Calculated properties

r2SCAN meta-GGA gives Y2GeNbN5 in No. 36 a nearest-neighbour Ge–N distance of 1.85 Å, a nearest-neighbour Nb–N distance of 1.97 Å and a nearest-neighbour Y–N distance of 2.38 Å. r2SCAN meta-GGA gives UCdSr2O6 in No. 14 (at a temperature of 300 K) a phonon thermal conductivity (κph) of 2.7 W/m-K, an isotopically pure lattice thermal conductivity of 2.7 W/m-K, a lattice thermal conductivity at a grain size of 100 nm of 2.2 W/m-K, a lattice thermal diffusivity of 1.2 mm²/s, a CV of 2.34 MJ/(m³ K) and a heat-capacity-weighted anharmonic linewidth-to-frequency ratio in percent of 3.9. HSE06 with spin–orbit coupling gives holes in ordered CdSe0.25S0.75 in No. 160 an absolute Seebeck coefficient S(T = 600 K) at doping level N = 1e+18 cm⁻³ of 533 μV/K, an absolute Seebeck coefficient S(T = 600 K) at doping level N = 1e+19 cm⁻³ of 336 μV/K, an absolute Seebeck coefficient S(T = 600 K) at doping level N = 1e+20 cm⁻³ of 156 μV/K and an absolute Seebeck coefficient S(T = 600 K) at doping level N = 1e+21 cm⁻³ of 65 μV/K. r2SCAN+rVV10 predicts that 2H-MoS2 in P63/mmc (at 600 K) has a phonon thermal conductivity (κph) of 32 W/m-K, an isotopically pure lattice thermal conductivity of 35 W/m-K, a lattice thermal conductivity at a grain size of 100 nm of 19 W/m-K, a lattice thermal diffusivity of 15 mm²/s, a CV of 2.17 MJ/(m³ K) and a heat-capacity-weighted anharmonic linewidth-to-frequency ratio in percent of 0.48. r2SCAN meta-GGA gives La2OC2N4 in No. 15 (at a temperature of 600 K) a κL,a of 1.8 W/m-K, a b-direction phonon thermal conductivity kph of 1.8 W/m-K and a lattice thermal conductivity along the c axis of 2.0 W/m-K. r2SCAN+rVV10 gives MgSr2As2 in No. 36 (at a temperature of 300 K) a κL along a in a single 100 nm grain of 2.5 W/m-K, a b-axis κph within one 100 nm crystallite of 1.2 W/m-K and a c-axis lattice thermal conductivity of a single 100 nm grain of 2.0 W/m-K. r2SCAN with spin–orbit coupling predicts that electron transport in SnCdAg2S4 in No. 7 has an absolute Seebeck coefficient S(T = 900 K) at doping level N = 1e+18 cm⁻³ of -397 μV/K, an absolute Seebeck coefficient S(T = 900 K) at doping level N = 1e+19 cm⁻³ of -215 μV/K and an absolute Seebeck coefficient S(T = 900 K) at doping level N = 1e+20 cm⁻³ of -81 μV/K. r2SCAN meta-GGA predicts that zinc dihydroxide (Zn(OH)2) in No. 19 has a maximum longitudinal piezoelectric stress coefficient of 0.25 C m⁻², a maximum longitudinal piezoelectric coefficient d33* of 6.9 pC/N, a maximum piezoelectric strain constant in shear of 16.6 pC/N, a hydrostatic charge coefficient dh (absolute value) of 0.0 pC/N, a longitudinal piezoelectric g constant maximised over direction of 146 mV m/N and a largest squared thickness coupling factor of 1.9 %. r2SCAN meta-GGA predicts that Ca2Si5N8 in No. 9 has a Kurtz–Perry effective second-harmonic generation coefficient dKP of 0.73 pm/V, a maximum second-order NLO coefficient d for co-polarized fundamental and SH waves of 1.16 pm/V and a Miller δ of 0.026 pm/V. r2SCAN meta-GGA predicts that copper sesquioxide (Cu2O3) in No. 65 has a mean phonon frequency of 362 cm⁻¹, a Debye temperature ΘD based on the mean phonon frequency ⟨ω⟩ of 695 K, a widest gap in the phonon density of states of 0 cm⁻¹, a vibrational energy at 0 K of 67.4 meV atom⁻¹ and a specific heat cv at 298 K of 0.542 J/(g K). r2SCAN and HSE06 gives CuLa3O6 in No. 36 an elastic constant C44 of 28.8 GPa, an elastic constant C55 of 30.2 GPa and an elastic constant C66 of 31.6 GPa. r2SCAN with spin–orbit coupling gives electrons in InVO2(SeO3)2 in Pm an absolute Seebeck coefficient S(T = 900 K) at doping level N = 1e+18 cm⁻³ of -772 μV/K, an absolute Seebeck coefficient S(T = 900 K) at doping level N = 1e+19 cm⁻³ of -573 μV/K, an absolute Seebeck coefficient S(T = 900 K) at doping level N = 1e+20 cm⁻³ of -374 μV/K and an absolute Seebeck coefficient S(T = 900 K) at doping level N = 1e+21 cm⁻³ of -167 μV/K. r2SCAN meta-GGA gives the Cu 2p core level of η2-CuAl in C2/m (reference: copper, in space group 225) a core-level binding energy referenced to the Fermi level of 934.04 eV, a core-level binding energy shift of 1.34 eV, an initial-state core-level shift of 1.40 eV and a screening contribution to the core-level shift of -0.07 eV. r2SCAN+rVV10 predicts that PaSc3Tl3S8 in No. 166 has a centroid of the Tl-projected phonon DOS of 42 cm⁻¹, a centroid of the Sc-projected phonon DOS of 201 cm⁻¹, a centroid of the Pa-projected phonon DOS of 102 cm⁻¹ and a centroid of the S-projected phonon DOS of 218 cm⁻¹. r2SCAN meta-GGA predicts that L12 Ni3Fe has a one-dimensional rms displacement of Fe atoms at 298 K of 0.062 Å and a one-dimensional rms displacement of Ni atoms at 298 K of 0.062 Å. r2SCAN+rVV10 gives BiAs2S4 in No. 1 (at a temperature of 300 K) a wavenumber below which vibrational modes carry 50% of the heat current of 23 cm⁻¹ and a wavenumber below which vibrational modes carry 90% of the heat current of 73 cm⁻¹.